At the optB88-vdW level, Al3BP4 [R3m] shows a computed smallest direct gap of 1.161 eV.
At the DFT (PBEsol) level, Al2BAs3 [I-4m2] shows a computed smallest direct gap of 0.816 eV.
According to GW (G₀W₀@HSE06), CuAgCdSiS2Te2 [C2] has a computed smallest direct gap of 1.342 eV.
According to hybrid DFT (HSE06), ZnWO4 [P2/c] (-2% uniaxial strain along [010]) has a computed smallest direct gap of 4.579 eV, a ΔE vs. the undeformed cell of 1.961 meV/atom and an applied uniaxial stress (σ > 0 for tension) of -2.916 GPa.
According to OFR2, Ba3SrAg4Te6 [Cm] has a computed smallest direct gap of 1.521 eV.
According to optB86b-vdW, Mg2AgInSe4 [I-42m] (+1.5% (100) biaxial strain) has a computed smallest direct gap of 1.053 eV.
At the hybrid DFT (HSE06) level, ZnHfN2 [R-3m] shows a computed smallest direct gap of 3.231 eV.
At the RS-DDH level, BaTaNbO6 [Cm] (ε_[001] = +0.75%, uniaxial) shows a computed smallest direct gap of 6.183 eV.